DFT results

crystal	symmetry	system	functional	result
InGa	C2/m, no. 12	-	PBEsol	calculated band gap 0.00 eV
CoAuCu	P3m1	at 2.5 GPa	EAM (force field)	volume 13.4 Å³/atom